{"formula": "perovskite-type SrTiO3 in which lanthanum replaces 1 of the strontium atoms and aluminum replaces 1 of the titanium atoms in 4 formula units", "case": "lowest-energy arrangement considered, +2% biaxial epitaxial strain, (001) film, SG P1", "xc": "r2SCAN+rVV10", "remark": "not checked against measurements; for one orientation of the dopants", "mean bond length of Al [Å]": 1.940, "shortest bond of Al [Å]": 1.899, "effective coordination number of Al": 5.9, "largest displacement of Al from its ideal site [Å]": 0.03, "largest displacement of O from its ideal site [Å]": 0.23}
{"formula": "aqueous [Ru(NH2OH)(OH)(H2O)4]⁺", "case": "octahedral, singlet, ligand bound by 1 amine N, protonated at O on N; ligand, in any protonation state: hydroxylamine", "xc": "ωB97M-V/SMD//B3LYP-D4 with no outer waters", "intrinsic atomic orbital charge on Ru [e]": 0.86, "intrinsic atomic orbital charge on the NH2OH ligand [e]": 0.11, "mean intrinsic atomic orbital charge per water ligand [e]": 0.15, "intrinsic atomic orbital charge on the hydroxide ligand [e]": -0.59, "intrinsic atomic orbital charge on the most positive H [e]": 0.434}